Relaxed structures from a DFT study of P on Mg's site in Mg3CdTe4 (P-43m)

They can include metastable forms and reference structures, such as a clean host or a free molecule. Learned potentials proposed many of the starting structures, and made any amorphous part.

A periodic cell (Cd12Mg35PTe48, charge +1), relaxed in r2SCAN+rVV10:
96
Lattice="6.4584 12.9167 6.4584 6.4584 6.4584 -12.9167 -6.4584 12.9167 -6.4584" pbc="T T T"
Te 1.605 21.022 -17.729
Mg 3.246 19.357 -16.111
Te 1.636 17.723 -14.55
Te 4.826 14.543 -14.545
Te 4.799 27.445 -14.55
Cd -0.002 12.912 -12.913
Mg 3.24 16.141 -12.902
Cd 0.056 19.347 -12.88
Mg 3.234 22.564 -12.91
Te 4.892 11.265 -11.252
Te 1.655 14.529 -11.274
Te 8.097 14.57 -11.268
Te -1.629 17.741 -11.288
Te 4.822 17.752 -11.281
Te 1.634 21.018 -11.262
Te 4.811 24.192 -11.298
P 6.463 9.677 -9.686
Mg 0.007 16.137 -9.684
Mg 6.462 16.175 -9.683
Mg 3.236 19.375 -9.671
Mg 0.002 22.607 -9.657
Mg 6.461 22.609 -9.684
Mg 3.232 25.82 -9.68
Mg 6.461 29.04 -9.687
Mg 3.229 12.923 -9.643
Te 4.872 8.117 -8.102
Te 1.628 11.28 -8.096
Te 8.025 11.258 -8.118
Te -1.651 14.55 -8.087
Te 4.824 14.573 -8.098
Te 1.63 17.739 -8.091
Te 8.1 17.752 -8.085
Te 4.825 21.021 -8.091
Te 1.637 24.201 -8.08
Te 8.112 24.196 -8.074
Te 4.824 27.462 -8.093
Mg -3.227 9.679 -6.454
Cd 0.004 12.928 -6.453
Mg 9.683 16.144 -6.463
Mg -3.213 16.181 -6.47
Cd 12.872 19.346 -6.492
Cd 0.008 19.383 -6.454
Cd 6.455 19.383 -6.459
Mg 9.687 22.569 -6.459
Mg 3.233 29.056 -6.461
Mg 3.221 9.732 -6.444
Cd 6.402 12.957 -6.422
Mg 3.23 16.164 -6.447
Mg 3.225 22.6 -6.449
Te 1.65 8.097 -4.84
Te -1.638 11.288 -4.825
Te 4.829 11.278 -4.806
Te 8.104 14.54 -4.826
Te 1.645 14.552 -4.824
Te -1.627 17.733 -4.818
Te 4.837 17.745 -4.818
Te 11.287 17.728 -4.819
Te 1.633 21.01 -4.809
Te 8.093 21.019 -4.814
Te 4.823 24.198 -4.823
Mg 9.685 19.369 -3.263
Mg 3.238 6.465 -3.232
Mg 0.007 9.688 -3.232
Mg 3.23 12.924 -3.215
Mg 0.018 16.145 -3.227
Mg 6.472 16.153 -3.228
Mg 3.231 19.371 -3.228
Mg -0.013 22.594 -3.222
Mg 6.444 22.604 -3.228
Mg 3.225 25.828 -3.234
Te 1.637 4.817 -1.648
Te 4.817 8.091 -1.626
Te 1.633 11.282 -1.634
Te -1.632 14.556 -1.642
Te 4.834 14.56 -1.639
Te 1.638 17.739 -1.634
Te 8.117 17.757 -1.635
Te 4.82 21.011 -1.635
Te 1.635 24.195 -1.627
Cd 0.065 6.496 -0.028
Mg 3.237 9.702 0.002
Cd 0.009 12.923 0.007
Cd 6.456 12.921 0.002
Mg 3.233 16.145 -0.004
Cd 0.006 19.371 -0.001
Cd 6.457 19.379 -0.006
Te 4.829 11.285 1.642
Te 1.637 14.562 1.638
Te 8.099 14.552 1.633
Te 4.827 17.744 1.626
Te 1.642 21.002 1.639
Mg 3.235 6.458 3.191
Mg 3.225 12.917 3.221
Mg 6.459 16.145 3.206
Mg 3.235 19.364 3.228
Te 4.825 14.56 4.813

A periodic cell (Cd12Mg35PTe48, charge -1), relaxed in r2SCAN+rVV10:
96
Lattice="6.4584 12.9167 6.4584 6.4584 6.4584 -12.9167 -6.4584 12.9167 -6.4584" pbc="T T T"
Te 1.493 20.965 -17.835
Mg 3.126 19.437 -16.117
Te 1.61 17.728 -14.54
Te 4.757 21.044 -14.538
Te 4.805 27.448 -14.548
Mg -3.17 16.085 -12.887
Mg 3.22 16.134 -12.9
Cd 0.024 19.409 -12.903
Cd 6.405 19.412 -12.914
Mg 3.163 22.729 -12.937
Cd 6.43 25.831 -12.889
Mg 3.795 9.262 -12.343
Te 4.787 11.634 -11.377
Te 1.609 14.568 -11.259
Te 4.8 17.748 -11.268
Te -1.637 17.767 -11.274
Te 1.64 21.047 -11.266
Te 8.062 21.009 -11.265
Te 4.848 24.171 -11.231
Te 8.121 27.39 -11.226
P 5.729 9.242 -10.368
Mg 0.011 9.682 -9.658
Mg -3.2 12.876 -9.673
Mg 6.432 16.145 -9.676
Mg -0.032 16.153 -9.667
Mg 3.205 19.389 -9.667
Mg 9.65 19.357 -9.688
Mg 3.262 25.828 -9.66
Mg 6.461 29.017 -9.688
Mg 9.586 12.842 -9.569
Mg 3.226 13.02 -9.593
Mg 6.534 22.655 -9.587
Mg 9.655 25.699 -9.577
Te 7.967 11.142 -8.19
Te 4.729 8.003 -8.089
Te 1.631 11.311 -8.072
Te -1.69 14.581 -8.061
Te 1.613 17.739 -8.071
Te 8.085 17.723 -8.073
Te 4.821 21.015 -8.088
Te 1.648 24.192 -8.07
Te 4.857 14.59 -7.998
Te 4.898 27.402 -8.045
Te 8.292 23.963 -7.908
Mg 3.263 9.715 -6.469
Cd 6.593 12.848 -6.51
Cd -0.025 12.939 -6.456
Cd 6.438 19.364 -6.459
Cd 6.618 25.708 -6.504
Cd 0.042 6.419 -6.443
Mg -3.213 9.615 -6.401
Mg 9.682 16.113 -6.434
Mg -3.298 16.177 -6.422
Mg 3.219 16.168 -6.419
Cd -0.05 19.368 -6.448
Mg 3.244 22.598 -6.426
Te 1.625 8.137 -4.839
Te 4.837 11.314 -4.826
Te -1.71 11.352 -4.822
Te 8.102 14.531 -4.785
Te 1.607 14.562 -4.808
Te 4.822 17.741 -4.781
Te 11.298 17.705 -4.829
Te -1.687 17.753 -4.799
Te 1.638 20.97 -4.83
Te 4.865 24.189 -4.824
Te 8.048 20.929 -4.746
Mg -0.043 9.748 -3.276
Mg -0.018 22.547 -3.255
Mg 3.219 6.491 -3.25
Mg 6.444 9.711 -3.222
Mg 3.206 12.9 -3.237
Mg -0.048 16.148 -3.223
Mg 6.433 16.098 -3.21
Mg 9.648 19.27 -3.204
Mg 3.221 19.364 -3.187
Te 1.628 4.851 -1.657
Te -1.655 8.131 -1.689
Te 1.703 24.055 -1.689
Te 4.803 8.115 -1.632
Te 1.587 11.301 -1.63
Te 4.793 14.519 -1.617
Te 8.086 17.628 -1.586
Te 1.606 17.726 -1.618
Te 4.849 20.982 -1.602
Cd 0.114 6.636 -0.074
Cd 0.035 25.68 -0.121
Mg 3.227 9.737 0
Cd 6.481 12.927 0.01
Mg 3.209 16.129 0.014
Te 4.837 11.294 1.642
Te 4.822 17.716 1.641
Te 1.7 8.148 1.682
Te 8.121 14.527 1.671
Mg 6.456 16.131 3.239
Te 4.859 14.472 4.789

A periodic cell (Cd12Mg35PTe48, charge -3), relaxed in r2SCAN+rVV10:
96
Lattice="6.4584 12.9167 6.4584 6.4584 6.4584 -12.9167 -6.4584 12.9167 -6.4584" pbc="T T T"
Cd 0.087 19.402 -19.27
Te 1.534 20.901 -17.484
Mg -0.01 16.192 -16.173
Te 4.563 27.361 -14.772
Te 1.657 17.717 -14.55
Te 4.784 21.033 -14.542
Cd 6.283 26.019 -13.07
Cd 0.009 19.451 -13.013
Mg 3.191 22.74 -12.97
Cd 0.014 12.935 -12.904
Mg 3.179 16.19 -12.853
Cd 6.416 19.454 -12.878
Mg 3.391 9.741 -12.749
P 6.614 11.042 -12.218
Te -1.489 17.698 -11.377
Te 1.641 21.078 -11.303
Te 4.861 24.253 -11.293
Te 8.031 27.474 -11.341
Te 1.616 14.567 -11.216
Te 4.759 17.828 -11.248
Te 8.095 21.06 -11.25
Te 4.699 10.798 -10.593
Mg 8.321 12.084 -10.573
Mg 0.019 9.699 -9.691
Mg 3.293 12.957 -9.68
Mg 6.449 16.252 -9.686
Mg 3.142 19.451 -9.653
Mg 9.625 25.846 -9.728
Mg 3.237 25.881 -9.733
Mg 3.261 6.467 -9.602
Mg -0.086 16.108 -9.587
Mg 9.729 19.448 -9.637
Mg 6.468 22.675 -9.646
Te 4.854 8.089 -8.115
Te 7.833 11.079 -8.073
Te 1.594 11.358 -8.095
Te 4.831 14.648 -8.076
Te 1.538 17.798 -8.061
Te 8.088 17.818 -8.072
Te 4.801 21.058 -8.078
Te 1.63 24.266 -8.122
Te 4.833 27.482 -8.098
Te -1.847 14.635 -8.021
Te 8.169 24.191 -8.008
Mg 3.29 9.703 -6.575
Cd -0.004 6.489 -6.461
Cd 6.532 12.929 -6.529
Cd -0.11 13.006 -6.537
Mg 9.737 16.106 -6.548
Mg 3.163 16.186 -6.479
Mg 3.161 22.626 -6.452
Mg 3.236 3.246 -6.447
Mg -3.796 16.189 -6.352
Cd -0.223 19.363 -6.418
Cd 6.435 19.411 -6.415
Te 1.651 8.168 -4.898
Te -1.601 11.263 -4.881
Te 4.758 11.385 -4.86
Te 1.516 14.637 -4.851
Te -1.916 17.748 -4.874
Te 1.526 21.021 -4.852
Te 8.081 14.612 -4.834
Te 11.228 17.728 -4.847
Te 4.763 17.769 -4.827
Te 8.087 20.987 -4.8
Te 4.802 24.203 -4.829
Mg 3.46 6.589 -3.488
Mg 0.047 9.741 -3.28
Mg 6.458 9.801 -3.318
Mg -3.197 12.858 -3.259
Mg 3.141 12.996 -3.286
Mg -0.198 16.243 -3.298
Mg 6.418 16.172 -3.252
Mg 3.14 19.406 -3.252
Mg 0.031 3.324 -3.193
Mg -0.133 22.552 -3.166
Mg 3.2 25.835 -3.219
Te 1.892 4.965 -2.011
Te -1.766 8.268 -1.775
Te 4.844 8.217 -1.695
Te 4.749 14.605 -1.66
Te 1.51 17.788 -1.678
Te 4.794 21.015 -1.668
Te 1.578 24.171 -1.667
Te 1.594 11.375 -1.638
Te 8.051 17.715 -1.624
Cd 0.086 6.785 -0.372
Mg 3.259 9.812 -0.034
Cd 6.444 12.995 -0.036
Mg 3.142 16.222 -0.045
Mg 3.2 22.622 -0.025
Te 1.618 8.334 1.57
Te 4.844 11.369 1.634
Te 8.077 14.575 1.628
Te 4.787 17.76 1.613
Te 4.891 14.598 4.874

A periodic cell (Cd12Mg35PTe48, charge -2, atomic moments summing to 0.5 μB), relaxed in r2SCAN+rVV10:
96
Lattice="6.4584 12.9167 6.4584 6.4584 6.4584 -12.9167 -6.4584 12.9167 -6.4584" pbc="T T T"
Te 1.483 21.157 -17.525
Mg -0.003 16.186 -16.109
Mg 3.149 25.724 -16.046
Te 1.816 17.637 -14.564
Te 4.797 27.461 -14.548
Mg 3.206 22.699 -13.012
Mg 3.293 9.742 -12.85
Cd 6.441 12.82 -12.883
Cd 0.046 12.931 -12.887
Mg 3.338 16.048 -12.885
Cd 6.46 25.861 -12.906
Cd 0.504 19.006 -12.532
Te 4.888 17.708 -11.257
Te 4.833 24.2 -11.281
Te 8.097 27.49 -11.263
Te 4.955 11.181 -11.221
Te 1.703 14.513 -11.228
Te 1.827 21.046 -11.177
Te -1.552 17.573 -11.095
Mg 3.404 6.717 -9.713
Mg 0.016 9.693 -9.666
Mg 3.334 12.788 -9.716
Mg -3.235 12.924 -9.673
Mg 6.509 16.072 -9.672
Mg 0.019 22.596 -9.711
Mg 6.48 22.615 -9.684
Mg 3.26 25.854 -9.675
Mg 3.325 19.327 -9.614
Mg 0.059 15.986 -9.528
P 4.455 8.964 -8.966
Te 7.958 11.097 -8.228
Te 1.581 11.339 -8.071
Te 4.867 14.493 -8.081
Te 8.118 17.718 -8.082
Te 4.859 21.024 -8.061
Te 11.31 20.999 -8.057
Te 1.655 24.201 -8.091
Te 8.112 24.202 -8.088
Te 4.842 27.486 -8.058
Te -1.705 14.522 -7.987
Te 1.671 17.714 -8.047
Te 4.657 7.189 -7.204
Mg 3.424 9.704 -6.703
Mg 3.251 3.331 -6.485
Mg -3.219 9.695 -6.458
Cd 6.635 12.835 -6.533
Mg 3.268 16.072 -6.456
Cd 6.462 19.335 -6.45
Cd 0.097 6.471 -6.444
Cd -0.039 12.896 -6.401
Cd -6.318 13.024 -6.35
Mg 9.739 16.181 -6.402
Cd -0.01 19.353 -6.436
Mg 3.241 22.609 -6.436
Mg -3.345 16.083 -6.328
Te 1.68 8.195 -4.858
Te 4.884 11.27 -4.88
Te 8.032 21.026 -4.877
Te -1.659 11.267 -4.772
Te 1.647 14.528 -4.795
Te 8.12 14.56 -4.813
Te -1.639 17.731 -4.8
Te 4.815 17.707 -4.817
Te 11.329 17.805 -4.799
Te 1.644 21.005 -4.807
Te 4.83 24.215 -4.812
Mg 3.244 6.48 -3.288
Mg 3.268 12.851 -3.264
Mg -3.271 13.014 -3.302
Mg 0.013 3.23 -3.19
Mg 0.012 9.67 -3.226
Mg 0.004 16.14 -3.219
Mg 6.468 16.136 -3.207
Mg 3.253 19.368 -3.211
Mg -0.003 22.597 -3.203
Te 8.112 17.788 -1.729
Te 1.689 4.823 -1.647
Te -1.576 8.034 -1.647
Te 4.853 8.087 -1.646
Te 1.658 11.267 -1.624
Te -1.619 14.546 -1.62
Te 4.82 14.518 -1.639
Te 1.645 17.74 -1.615
Te 4.838 20.998 -1.612
Te 1.628 24.206 -1.622
Mg 3.244 9.657 0.014
Cd 0.023 12.922 0.001
Cd 6.499 12.937 0.018
Mg 3.261 16.144 0.007
Te 1.674 8.04 1.632
Te 4.844 11.281 1.632
Te 8.127 14.595 1.624
Te 4.863 17.748 1.624
Te 1.667 14.547 1.653
Mg 3.242 19.368 3.22
Mg 3.27 12.916 3.266

A periodic cell (Cd12Mg35PTe48, atomic moments summing to 0.5 μB), relaxed in r2SCAN+rVV10:
96
Lattice="6.4584 12.9167 6.4584 6.4584 6.4584 -12.9167 -6.4584 12.9167 -6.4584" pbc="T T T"
Mg 3.243 12.9 -16.111
Mg 0.018 16.126 -16.123
Te 4.843 14.527 -14.522
Te 1.648 17.725 -14.53
Te 4.817 21.006 -14.547
Te 4.827 27.455 -14.533
Cd 0.032 12.899 -12.898
Mg -3.216 16.125 -12.895
Mg 3.244 16.118 -12.899
Cd 0.023 19.332 -12.871
Cd 6.456 19.37 -12.905
Mg 3.251 22.585 -12.881
Cd 6.474 25.824 -12.896
Mg 3.292 9.718 -12.849
Cd 6.421 12.849 -12.85
Te 1.664 14.525 -11.257
Te 8.088 14.544 -11.282
Te 4.828 17.729 -11.27
Te 1.641 20.999 -11.262
Te 8.094 21.002 -11.27
Te 4.842 24.189 -11.258
Te 8.113 27.452 -11.258
Te 4.929 11.183 -11.182
Te -1.625 17.707 -11.248
Mg 0.017 9.674 -9.675
Mg 3.295 12.849 -9.721
Mg -3.215 12.899 -9.681
Mg 0.026 16.116 -9.674
Mg 6.462 16.13 -9.676
Mg 3.241 19.363 -9.671
Mg 9.687 19.36 -9.681
Mg 0.009 22.591 -9.664
Mg 6.478 22.597 -9.66
Mg 3.247 25.822 -9.662
P 6.812 9.338 -9.338
Te 1.651 11.279 -8.093
Te -1.625 14.532 -8.08
Te 4.806 14.548 -8.091
Te 1.64 17.732 -8.081
Te 8.093 17.729 -8.081
Te 4.832 21 -8.08
Te 11.263 21.007 -8.091
Te 1.644 24.189 -8.077
Te 8.119 24.172 -8.065
Te 4.843 27.452 -8.069
Te 4.805 8.043 -8.026
Te 8.126 11.324 -8.019
Mg -3.212 16.162 -6.478
Cd -0.001 6.447 -6.438
Mg -3.216 9.667 -6.442
Mg 3.211 9.706 -6.427
Cd 0.017 12.896 -6.45
Cd 6.415 12.956 -6.413
Mg 3.23 16.137 -6.443
Mg 9.689 16.139 -6.446
Cd 0.003 19.362 -6.449
Cd 6.468 19.369 -6.441
Mg 3.241 22.593 -6.444
Te -4.777 14.486 -4.872
Te 1.644 8.077 -4.806
Te -1.616 11.26 -4.814
Te 4.829 11.271 -4.796
Te 1.638 14.539 -4.809
Te 8.107 14.548 -4.793
Te -1.633 17.724 -4.807
Te 4.829 17.73 -4.81
Te 11.297 17.719 -4.806
Te 1.642 20.995 -4.815
Te 8.108 21.006 -4.818
Te 4.84 24.184 -4.813
Mg 0.005 3.214 -3.212
Mg 3.237 6.437 -3.211
Mg 0 9.664 -3.205
Mg -3.21 12.884 -3.212
Mg 3.224 12.906 -3.208
Mg 0.005 16.132 -3.216
Mg 6.459 16.143 -3.206
Mg 3.234 19.362 -3.215
Mg 9.679 19.353 -3.239
Mg 0.002 22.586 -3.227
Te 1.628 4.822 -1.627
Te 4.826 8.082 -1.623
Te 1.632 11.27 -1.62
Te 4.823 14.541 -1.621
Te 1.637 17.727 -1.623
Te 8.105 17.73 -1.609
Te 4.833 20.997 -1.626
Te 1.649 24.172 -1.632
Mg 3.23 9.675 0.013
Cd 6.463 12.907 0.012
Mg 3.232 16.137 0.017
Te 4.83 11.27 1.642
Te 8.099 14.534 1.652
Te 4.826 17.726 1.654
Mg 3.238 6.47 3.213
Cd 6.425 12.88 6.421

A periodic cell (Cd12Mg35PTe48, charge +2, atomic moments summing to 0.6 μB), relaxed in r2SCAN+rVV10:
96
Lattice="6.4584 12.9167 6.4584 6.4584 6.4584 -12.9167 -6.4584 12.9167 -6.4584" pbc="T T T"
Te 1.523 21.068 -17.664
Mg 3.25 19.351 -16.062
Te 4.821 14.534 -14.535
Te 1.635 17.707 -14.547
Te 4.786 27.428 -14.538
Mg 3.243 16.136 -12.884
Mg 3.25 22.526 -12.886
Cd 0.106 19.321 -12.845
Te 1.654 14.52 -11.262
Te 8.091 14.583 -11.255
Te -1.633 17.75 -11.294
Te 4.816 17.759 -11.278
Te 8.09 21.028 -11.277
Te 4.802 24.192 -11.303
Te 4.934 11.23 -11.211
Te 1.634 21.022 -11.236
P 6.457 9.688 -9.676
Mg 0 16.136 -9.667
Mg 6.458 16.198 -9.675
Mg 6.459 22.609 -9.675
Mg 3.228 25.81 -9.669
Mg 6.459 29.016 -9.679
Mg 3.21 12.937 -9.6
Mg 3.24 19.37 -9.648
Mg -0.004 22.602 -9.626
Te 4.94 8.157 -8.14
Te 7.974 11.218 -8.142
Te 1.616 11.279 -8.087
Te -1.669 14.551 -8.058
Te 4.822 14.587 -8.094
Te 1.62 17.74 -8.081
Te 8.1 17.763 -8.076
Te 4.821 21.03 -8.079
Te 1.634 24.2 -8.068
Te 8.117 24.199 -8.053
Te 4.818 27.453 -8.085
Mg 9.673 16.141 -6.466
Mg -3.212 16.216 -6.464
Cd 12.812 19.329 -6.505
Cd 6.444 19.385 -6.455
Mg 9.668 22.535 -6.464
Mg 3.229 29.053 -6.459
Mg -3.233 9.679 -6.445
Mg 3.211 9.765 -6.428
Cd 0.002 12.934 -6.437
Cd 6.354 12.979 -6.391
Mg 3.224 16.175 -6.434
Cd 0.011 19.39 -6.441
Mg 3.216 22.599 -6.434
Cd 6.445 25.825 -6.442
Te 1.657 8.098 -4.85
Te -1.661 11.308 -4.815
Te 4.827 11.272 -4.785
Te 1.653 14.547 -4.82
Te 8.106 14.525 -4.831
Te -1.621 17.728 -4.805
Te 4.839 17.747 -4.808
Te 11.283 17.711 -4.807
Te 1.623 21.017 -4.79
Te 8.082 21.023 -4.801
Te 4.813 24.201 -4.809
Mg 9.675 19.362 -3.294
Mg 3.239 6.472 -3.227
Mg 0.005 9.692 -3.231
Mg 3.229 12.931 -3.198
Mg 0.034 16.142 -3.223
Mg 6.48 16.157 -3.227
Mg 3.227 19.372 -3.223
Mg -0.025 22.598 -3.205
Mg 6.425 22.606 -3.218
Mg 3.218 25.832 -3.225
Te 1.633 4.816 -1.65
Te 4.807 8.085 -1.608
Te 1.628 11.28 -1.633
Te -1.624 14.56 -1.639
Te 4.845 14.567 -1.637
Te 1.642 17.737 -1.63
Te 8.133 17.775 -1.631
Te 4.81 21.014 -1.628
Te 1.624 24.214 -1.599
Cd 0.099 6.521 -0.043
Mg 3.237 9.712 0.008
Cd 0.016 12.92 0.015
Cd 6.451 12.921 0.009
Mg 3.234 16.141 -0.004
Cd 0.013 19.364 0.002
Cd 6.448 19.38 -0.006
Te 8.101 14.551 1.636
Te 4.824 17.743 1.625
Te 1.642 20.996 1.643
Te 4.827 11.287 1.652
Mg 3.244 6.47 3.164
Mg 3.214 12.918 3.214
Mg 6.459 16.147 3.193
Mg 3.233 19.356 3.228
Te 4.819 14.568 4.803

A periodic cell (Cd6Mg17PTe24, charge -1), relaxed in r2SCAN+rVV10:
48
Lattice="6.4584 -6.4584 6.4584 6.4584 -6.4584 -6.4584 6.4584 12.9167 0" pbc="T T T"
Te 11.344 4.794 -4.864
Te 7.95 -4.872 -4.847
Te 11.272 -1.585 -4.831
Te 8.095 1.658 -4.784
P 5.677 -3.856 -3.812
Mg 9.913 6.657 -3.367
Mg 9.6 -6.441 -3.174
Mg 12.923 3.212 -3.204
Mg 6.452 3.259 -3.183
Mg 9.596 -0.072 -3.141
Te 7.954 -1.748 -1.752
Te 8.186 4.899 -1.751
Te 11.236 -4.763 -1.659
Te 1.747 -1.733 -1.728
Te 14.553 -1.662 -1.652
Te 11.252 1.62 -1.649
Te 14.642 4.688 -1.586
Te 4.834 1.684 -1.534
Te 11.312 7.939 -1.403
Cd 12.974 -6.343 -0.08
Mg 9.601 -3.119 -0.068
Cd 6.588 -0.056 -0.06
Mg 9.678 3.275 -0.05
Mg 16.143 -3.238 0.024
Cd 12.879 -0.039 -0.041
Cd 6.529 6.412 -0.048
Mg 9.866 -9.827 0.147
Cd 6.647 -6.574 0.089
Mg 3.292 -3.222 0.058
Mg 3.164 3.26 0.067
Te 11.276 -7.931 1.514
Te 11.27 -1.649 1.63
Te 14.497 1.595 1.6
Te 8.11 1.667 1.617
Te 11.295 4.794 1.648
Te 8.095 8.087 1.637
Te 8.145 -4.785 1.676
Te 4.813 -1.535 1.659
Mg 6.427 -3.202 3.204
Mg 9.703 0.021 3.203
Mg 6.43 3.236 3.186
Mg 12.908 3.178 3.222
Mg 9.691 6.443 3.213
Mg 9.768 -6.399 3.264
Te 8.095 -1.615 4.8
Te 11.282 1.617 4.849
Te 11.334 8.029 4.79
Cd 13.003 6.33 6.337

A periodic cell (Cd6Mg17PTe24, charge -3), relaxed in r2SCAN+rVV10 with forces of up to 0.15 eV/Å left:
48
Lattice="6.4584 -6.4584 6.4584 6.4584 -6.4584 -6.4584 6.4584 12.9167 0" pbc="T T T"
Te 11.287 4.772 -4.945
Te 7.896 -4.712 -4.791
Te 8.109 1.483 -4.844
Mg 6.473 3.103 -3.275
Mg 12.938 3.202 -3.324
Mg 9.786 6.465 -3.251
Mg 9.458 -6.349 -3.246
Mg 9.571 -0.36 -3.234
Mg 12.672 -3.089 -3.077
P 8.382 -2.352 -2.412
Te 4.903 -4.731 -1.827
Te 11.338 1.545 -1.796
Te 4.589 1.675 -1.77
Te 8.173 4.713 -1.757
Te 11.279 -4.98 -1.62
Te 14.533 -1.625 -1.589
Te 14.454 4.798 -1.634
Te 8.28 -0.563 -0.601
Mg 9.501 -3.198 -0.372
Cd 6.512 6.375 -0.185
Mg 9.699 9.604 -0.196
Mg 9.608 2.965 -0.091
Cd 12.716 6.501 -0.109
Mg 9.712 -9.63 -0.009
Mg 16.118 -3.358 -0.039
Cd 0.095 0.042 -0.042
Cd 12.856 -0.001 0.03
Mg 3.055 3.185 -0.008
Cd 12.817 -6.635 0.056
Cd 5.895 0.312 0.302
Te 4.855 4.804 1.428
Te 7.994 -4.795 1.482
Te 11.186 4.727 1.524
Te 8.09 8.041 1.502
Te 11.303 -1.794 1.566
Te 14.554 1.611 1.607
Te 11.316 -8.254 1.727
Te 4.527 -1.681 1.697
Te 7.954 1.865 1.877
Mg 9.623 -6.514 2.977
Mg 9.59 -0.1 3.008
Mg 6.376 -3.232 3.126
Mg 12.861 3.203 3.149
Mg 9.643 6.393 3.153
Te 8.022 -1.656 4.72
Te 11.237 1.534 4.692
Te 14.506 4.81 4.702
Te 11.226 8.052 4.75

A periodic cell (Cd6Mg17PTe24, charge -3), relaxed in r2SCAN+rVV10 with forces of up to 0.15 eV/Å left:
48
Lattice="6.4584 -6.4584 6.4584 6.4584 -6.4584 -6.4584 6.4584 12.9167 0" pbc="T T T"
Te 11.308 4.764 -4.927
Te 7.938 -4.719 -4.756
Te 8.14 1.47 -4.818
Mg 12.963 3.2 -3.3
Mg 9.484 -6.364 -3.205
Mg 9.665 -0.323 -3.213
Mg 6.501 3.081 -3.246
Mg 9.817 6.456 -3.227
Mg 12.616 -3.1 -3.033
P 8.54 -2.332 -2.37
Te 4.927 -4.744 -1.785
Te 4.617 1.647 -1.75
Te 11.369 1.558 -1.75
Te 8.204 4.698 -1.741
Te 11.304 -5.031 -1.552
Te 14.523 -1.647 -1.57
Te 14.476 4.785 -1.596
Te 8.327 -0.561 -0.565
Mg 9.578 -3.199 -0.302
Cd 6.54 6.374 -0.195
Mg 9.705 9.585 -0.165
Cd 12.729 6.475 -0.065
Mg 9.744 -9.637 0.021
Mg 16.129 -3.36 -0.024
Cd 0.125 0.042 -0.003
Mg 9.59 2.933 -0.049
Mg 3.09 3.168 0.009
Cd 12.865 -6.682 0.108
Cd 12.886 -0.007 0.068
Cd 5.909 0.25 0.307
Te 4.886 4.805 1.419
Te 8.02 -4.811 1.505
Te 8.098 8.022 1.53
Te 11.331 -1.796 1.616
Te 14.582 1.609 1.641
Te 11.187 4.702 1.557
Te 4.538 -1.712 1.733
Te 11.349 -8.284 1.774
Te 7.917 1.853 1.912
Mg 9.644 -6.535 3.001
Mg 9.581 -0.1 3.024
Mg 6.396 -3.264 3.155
Mg 12.88 3.197 3.176
Mg 9.648 6.371 3.185
Te 8.044 -1.684 4.741
Te 11.243 1.531 4.705
Te 14.523 4.801 4.733
Te 11.242 8.026 4.781

A periodic cell (Cd6Mg17PTe24, charge -3), relaxed in r2SCAN+rVV10 with forces of up to 0.15 eV/Å left:
48
Lattice="6.4584 -6.4584 6.4584 6.4584 -6.4584 -6.4584 6.4584 12.9167 0" pbc="T T T"
Te 8.159 1.401 -4.677
Te 11.083 4.775 -4.716
P 8.439 -3.791 -4.005
Mg 8.933 -1.224 -3.768
Mg 9.509 -5.937 -3.254
Mg 6.59 3.156 -3.173
Mg 12.914 -3.211 -3.123
Mg 12.851 3.293 -3.082
Mg 9.712 6.654 -3.098
Te 8.031 -7.856 -1.661
Te 4.862 -4.59 -1.66
Te 11.181 1.571 -1.704
Te 17.473 1.782 -1.714
Te 4.896 1.684 -1.594
Te 8.158 4.867 -1.601
Te 11.345 -4.773 -1.452
Te 14.563 -1.625 -1.525
Te 7.943 -1.742 -1.301
Cd 18.793 -0.177 -0.243
Cd 6.345 -6.242 -0.019
Cd 12.823 0.1 -0.024
Mg 9.762 3.193 0.001
Cd 6.573 6.603 -0.027
Mg 9.611 -9.408 0.057
Mg 16.049 -3.363 0.111
Mg 3.33 -3.07 0.057
Cd 6.475 0.074 0.138
Cd 12.788 -6.547 0.152
Mg 9.693 -3.183 0.16
Mg 3.346 3.195 0.294
Te 1.753 0.905 0.644
Te 14.541 1.678 1.588
Te 11.238 4.907 1.64
Te 5.069 4.951 1.651
Te 8.07 8.281 1.653
Te 11.32 -8.212 1.818
Te 8.081 -4.831 1.786
Te 11.389 -1.625 1.761
Te 8.166 1.694 1.769
Te 4.806 -1.463 1.871
Mg 12.852 3.209 3.149
Mg 9.538 6.491 3.19
Mg 9.726 -6.517 3.303
Mg 6.472 -3.162 3.33
Mg 9.664 -0.08 3.325
Te 11.252 1.661 4.836
Te 14.439 4.726 4.777
Te 8.14 -1.672 5.009

A periodic cell (Cd6Mg17PTe24, charge -2, atomic moments summing to 0.4 μB), relaxed in r2SCAN+rVV10 with forces of up to 0.18 eV/Å left:
48
Lattice="6.4584 -6.4584 6.4584 6.4584 -6.4584 -6.4584 6.4584 12.9167 0" pbc="T T T"
Te 11.261 -1.581 -4.852
Te 11.318 4.819 -4.913
Te 7.982 -4.69 -4.772
Mg 10.024 6.875 -3.531
Mg 9.617 -6.321 -3.307
Mg 9.562 -0.053 -3.194
Mg 6.453 3.262 -3.212
Mg 12.829 3.279 -3.169
P 5.22 -4.171 -3.096
Te 7.954 -1.748 -1.771
Te 8.154 4.936 -1.822
Te 8.121 -8.065 -1.665
Te 11.242 -4.736 -1.673
Te 1.748 -1.677 -1.651
Te 11.167 1.656 -1.65
Te 14.521 -1.62 -1.643
Te 4.862 1.664 -1.59
Te 10.96 7.599 -0.92
Cd 12.825 -6.426 -0.053
Mg 9.595 -3.119 -0.083
Cd 6.6 -0.038 -0.088
Cd 12.822 0.012 -0.051
Mg 9.636 3.366 -0.056
Mg 9.75 -9.612 0.019
Mg 16.112 -3.23 0.006
Cd 0.176 0.018 0.01
Mg 3.182 3.199 0.033
Cd 6.546 6.402 -0.04
Mg 3.23 -3.167 0.19
Cd 6.697 -6.582 0.264
Te 14.451 1.693 1.505
Te 11.384 -8.106 1.607
Te 14.506 -4.811 1.615
Te 11.244 -1.627 1.618
Te 8.101 1.702 1.604
Te 8.217 -4.774 1.749
Te 4.875 -1.523 1.688
Te 8.001 8.115 1.739
Te 11.287 4.744 1.766
Mg 9.861 -6.503 3.209
Mg 9.678 0.04 3.2
Mg 6.422 3.269 3.182
Mg 6.455 -3.205 3.254
Mg 12.95 3.166 3.313
Mg 9.694 6.493 3.252
Te 4.86 -4.839 4.848
Te 8.108 -1.588 4.813
Te 11.273 1.603 4.869
